Computed values

When an O atom (bonded to 1 In, 1 Ga and 2 Zn; 2.31 Å from the defect) at an O vacancy (charge +2; the missing O was bonded to 2 In, 1 Ga and 1 Zn; nearest metals In at 2.0 Å, Zn at 2.2 Å, Ga at 2.3 Å, In at 2.7 Å and Zn at 3.3 Å) in amorphous InGaZnO_x (In/Ga/Zn molar ratio 1/3/6) is calculated with HSE06 on r2SCAN geometries (remark: such values missed their lab check; a learned potential made the glass; includes a lasting rearrangement of the glass), the ¹⁷O quadrupole coupling C_Q (eQV_zz/h) is -1.55 MHz. We ran vdW-DF2 on atomic S adsorbed on Ru(0001), with a quarter layer of O in hcp hollows (2×2) (surface coverage 0.99 /nm²) (remark: not checked against measurements) and found that its adsorption energy (negative if bound) is -4.36 eV. When MoO2Cl2 adsorbed on a full inhibitor layer of butyltrihydroxysilane (bound by Si(nBu)(OH)3 + OH* → SiC4H11O3* + H2O; 3.6 per nm²) on amorphous Al₂O₃ surface bearing 7.2 OH groups per nm² (1.11 nm² surface unit cell, gas-phase pressure of 10 Pa) is calculated with transition-state theory on HSE06-D3(BJ)//r2SCAN+rVV10 (remark: not checked against measurements; one patch of a glass that a learned potential made; the slab has a lower form; with estimated vibrations), the log10 θ_mol,eq (fractional, non-reactive) at 400 °C is -7.5. We ran harmonic transition-state theory on rev-vdW-DF2 on the reaction Al(N(CH3)2)3* + TiCl4* → Al(N(CH3)2)3Cl* + TiCl3* on Al-terminated Al3Ti(110) (remark: this method missed its lab check on barriers) and found that its log10(k_f/s⁻¹) at 200 °C, per site at unit coverages is -0.2, its log10(k_f/s⁻¹) at 300 °C, per site at unit coverages is 2.2, its log10(k_f/s⁻¹) at 400 °C, per site at unit coverages is 3.9 and its log10 of the reverse rate coefficient in s⁻¹ per surface site at 300 °C, for unit coverages of the reacting species is 7.7. When gaseous ZnMePh (name: methyl(phenyl)zinc) is calculated with ωB97M-V without VV10//ωB97X-D3(BJ) (remark: not checked against measurements), the mean electronic polarisability at zero frequency is 16.2 Å³. We ran rev-vdW-DF2//r2SCAN+rVV10 on amorphous HfO₂ with F (rearranged, 6.7 HF adsorbed per nm²) (A = 1.20 nm² per surface cell) (remark: a rebuilt layer, which a real surface needn't reach; one patch of a glass that a learned potential made) and found that its vacuum-level shift ΔE_vac from the unmodified surface, with the slab-interior potential as reference is -0.58 eV. We ran PBE0-D3(BJ) on r2SCAN+rVV10 geometries on the reaction B-O + NH3 → B-NH2 + H-O of one molecule with one B-O bond in borosilicate glass with four B to 15 Si (modelled as Si30B8O72) (mean over 3 typical bonds) (remark: barely checked against measurements; the glass is a bond-switching model; probably about 0.2 eV too low, to judge by coupled cluster on molecules) and found that its relative TS energy ΔE_TS (w.r.t. the gas-phase reactant and guest-free glass) is 0.79 eV. When the etch step (*O)2Si(CH3)2 + HCl(g) → (*O)SiCl(CH3)2 + *OH (HCl breaking the Si-O back bond) on amorphous SiO₂ surface bearing 4.1 Si-CH₃ groups per square nanometer (Si site with initial bond lengths Si-O 1.64, 1.65 Å and Si-C 1.84, 1.85 Å, breaking the 1.65 Å bond, 1.45 nm² cell) is calculated with r2SCAN+rVV10 (remark: one patch of a glass that a learned potential made; one site of one small amorphous model; so low a frequency is only rough), the lower-bound value of the transition structure's imaginary frequency is 83 cm^-1. We ran ωB97M-V//ωB97X-D3(BJ) on the gas-phase dissociation TiCpF2⁻ → TiCpF + F⁻ (remark: not checked against measurements; a ground state's spin is unsure) and found that its ΔE_diss(0 K) is 3.37 eV. When the reaction AsH3(g) → AsH2* + H* (dissociative adsorption) at the two atoms of one dimer (bare Ge and bare Ge) on bare Si(001)-2×1 surface (lateral cell area of 2.36 nm²) is calculated with transition-state theory on RPBE//r2SCAN+rVV10 (remark: r2SCAN+rVV10 missed its lab check on barriers; the adsorbed state is at another site), the log10 k_ads→TS (k in s⁻¹) at 400 °C is 6.9, the log10 k_ads→TS (k in s⁻¹) at 600 °C is 8.2 and the log10 k_ads→TS (k in s⁻¹) at 800 °C is 9.0. When an intermediate in the gas-phase protonolysis reaction NbBr₅ + N₂H₄ → Nb(NH₂NH)Br₄ + HBr (S = 0, reacting bonds present: only the original H-N and the newly formed Nb-N) is calculated with PBE0-D3(BJ)//ωB97X-D3(BJ) (remark: not checked against measurements), the enthalpy at 298 K with respect to the infinitely separated reactants is -47.7 kJ mol⁻¹. We ran LAK on r2SCAN geometries on the 90 O atoms in amorphous InGaZnO_x (In/Ga/Zn molar ratio 5/1/6) (quenched, defect-free, sample ID 1) (remark: such values missed their lab check; a learned potential made the glass) and found that its all-site mean magnitude of C_Q (e²qQ/h) for ¹⁷O is 2.73 MHz, its mean oxygen-17 quadrupolar coupling magnitude C_Q for the 17 atoms with 3 metal nearest neighbours is 3.67 MHz and its mean oxygen-17 quadrupolar coupling magnitude C_Q for the 72 atoms with 4 metal nearest neighbours is 2.52 MHz. When aniline adsorbed on Si(100)-(2×1), with one H on each dimer atom (coverage 0.85 per nm², intact) is calculated with RPA@PBEsol//r2SCAN+rVV10 (remark: not checked against measurements), the adsorption energy (negative if bound) is -0.30 eV. When a substitutional O impurity in diamond-cubic germanium in Fd3̄m (spin magnetic moments of 0 and 1 μB in charge states 0 and -1, respectively) is calculated with r2SCAN (remark: it has rearranged away from the named sites; depends on the cell's size), the configuration-coordinate difference ΔQ between the q = 0 and q = -1 equilibrium geometries is 2.12 amu^½ Å and the largest atomic displacement between the 0 and -1 charge states is 0.09 angstrom. We ran r2SCAN with semicore states on an O atom (bonded to 3 In at 2.05 to 2.21 Å) in amorphous InGaZnO_x (In/Ga/Zn molar ratio 10/1/1) (quenched, defect-free, sample ID 3) (remark: such values missed their lab check; a learned potential made the glass) and found that its ¹⁷O quadrupole coupling C_Q (eQV_zz/h) is 5.73 MHz. We ran r2SCAN+rVV10 on the band of the bend of CH bonded to two C and Hf (mixed with the C-C stretch of CH bonded to two C and Hf; the highest in wavenumber of 5 such; 2 modes per cell) at the reacting site after the step N-H* + HfCp(NMe2)3 → N-Hf(C5H5)(NMe2)2* + HNMe2 on β-Si₃N₄(0001) with surface densities of 6.0 nm⁻² for NH₂ and 6.0 nm⁻² for NH (A_cell = 1.5 nm²) (remark: such values missed their lab check in r2SCAN+rVV10; the product may have lower forms) and found that its intensity-weighted harmonic frequency ΣI_iω_i/ΣI_i is 1463 cm^-1 and its vibrational wavenumber in the harmonic approximation with hydrogen exchanged for deuterium is 1352 cm^-1. When CoBe12 in I4/mmm (r2SCAN structure) is calculated with HSE06 + Boltzmann transport with a constant mean free path (remark: the same calculation in r2SCAN missed its lab check), the apparent carrier density 1/(e·abs(⟨R_H⟩)) at 295 K is 3.38 ×10²² cm⁻³ and the ratio of Hall mobility to mean free path (in nm) at 295 K is 0.896 cm2/V·s. When the gas-phase dissociation SiMe2(OMe)2 → SiMe2(OMe) + OCH3 is calculated with B2GP-PLYP-D3(BJ)//ωB97X-D3(BJ) (remark: not checked against measurements), the 0 K bond dissociation energy is 5.18 eV. When O vacancy in amorphous In–Ga–Zn–O with a cation ratio In:Ga:Zn of 3:1:2 (168-atom cell, configuration 1, Fermi energy at the conduction band edge, ½O₂ reference) is calculated with DD-PBE0 (remark: a learned potential made the glass; not checked against measurements; corrected for the glass's own relaxation), the formation energy of the most favorable site in the +2 charge state is 1.82 eV. When self-trapped holes (a peroxide at charge +2) in amorphous In-Ga-Zn oxide (In:Ga:Zn = 1:4:1) (on atoms within a few Å of an O site at the top of the valence band, originally bonded to Ga at 1.90 Å, Zn at 1.91 Å, Zn at 1.98 Å, Fermi level at the conduction band minimum, against the perfect film) is calculated with HISS (remark: a learned potential made the glass; not checked against measurements, and a related check on crystals missed; a single hole may be bound too weakly; one site in one model; includes a lasting rearrangement of the glass), the formation energy at charge +1 is 3.08 eV. When an O atom (bonded to 3 Ga; 2.98 Å from the defect) at an O vacancy (charge 0; the missing O was bonded to 1 In, 1 Ga and 2 Zn; nearest metals Ga at 1.6 Å, Zn at 1.8 Å, In at 2.2 Å, Zn at 2.6 Å and Ga at 3.5 Å) in InGaZnO₄ (amorphous, low density, 5.53 g/cm³) is calculated with r2SCAN (remark: not checked against measurements; a learned potential made the glass; with the core hole its sign may differ), the initial-state O 1s core-level binding energy shift relative to the O average in the defect-free film is 0.20 eV and the O 1s BE shift (initial state only, same atom, defective minus pristine) is -0.28 eV. We ran CCSD(T)//PBE0-D3(BJ) on the gas-phase reaction RhCp(CO)(PMe3) → RhCp(CO) + PMe3 (remark: not checked against measurements; a ground state's spin is unsure) and found that its ΔH_diss(298 K) of the bond is 260.1 kJ mol⁻¹. We ran HSE06 on oxygen interstitial (O_i) in a-In-Ga-Zn-O with In:Ga:Zn = 1:1:4 (O_a–O_b peroxo species when q = 0, r(O_a–Zn) = 2.00 Å, r(O_a–In) = 2.23 Å, r(O_b–Zn) = 1.97, 1.98 Å) (remark: a learned potential made the glass; not checked against measurements, and a related check on crystals missed; a single hole may be bound too weakly; one site in one model; includes a lasting rearrangement of the glass; a lower form of another sort isn't counted) and found that its (1−/0) thermodynamic transition level below the conduction band edge is 0.69 eV, its (2−/1−) thermodynamic transition level below the conduction band edge is 1.32 eV, its (1−/0) thermodynamic transition level above the valence band edge is 1.71 eV and its (2−/1−) thermodynamic transition level above the valence band edge is 1.07 eV. When the gas-phase reaction Zn(NEtMe)2 + H2O → Zn(NEtMe)(OH) + HNEtMe is calculated with transition-state theory on CCSD(T)//PBE0-D3(BJ) (remark: not checked against measurements; the saddle lies below the separated products; the reactants first form a complex; the barrier from the reactants' complex may be much higher), the decadic logarithm of the rate per molecule (s⁻¹) at T = 200 °C with 100 Pa of the co-reactant is 5.1, the decadic logarithm of the rate per molecule (s⁻¹) at T = 300 °C with 100 Pa of the co-reactant is 4.6 and the decadic logarithm of the rate per molecule (s⁻¹) at T = 400 °C with 100 Pa of the co-reactant is 4.3.